compound, system, method, remark, result
a free-standing (011) film of 8 cation layers cut from polar orthorhombic (Pca21) Hf0.5Zr0.5O2, "polar axis c, Hf and Zr in alternate planes, at +1.5% biaxial strain, bare, faces named by its polarization as cut", one-shot HSE06 on r2SCAN+rVV10 orbitals and geometries, "not checked against measurements; the film left that phase as it relaxed, and what it became depends on the search; the k-mesh can miss a band edge", ionization potential E_vac − E_VBM at the positively polarized surface 7.02 eV; VBM depth below the vacuum level of the negative polar face 7.01 eV; EA of the positively polarized surface 1.56 eV; EA of the negatively polarized surface 1.56 eV; theoretical bandgap (counting any surface states) 5.5 eV
"m-HfO2 (010) slab in vacuum (P21/c, 6 cation layers)", "Cl substituted for O at 2 Cl per O, 1 O replaced per 26 Å² on each face", one-shot HSE06 on r2SCAN+rVV10 orbitals and geometries, this method missed its lab check; the k-mesh can miss a band edge, ionisation energy I from bulk E_v (mean of top and bottom faces) 9.34 eV
unsupported 8-cation-layer (110) slab cleaved from ferroelectric o-ZrO2 (Pca21), "c-axis polarization, 1 HF added to each side of the slab, in-plane cell area 37 Å²", r2SCAN+rVV10, not checked against measurements; sensitive to the arrangement of H; the k-mesh can miss a band edge, ionization energy averaged over both surfaces 7.46 eV; electron affinity χ (two-surface average) 3.09 eV; theoretical bandgap (counting any surface states) 4.4 eV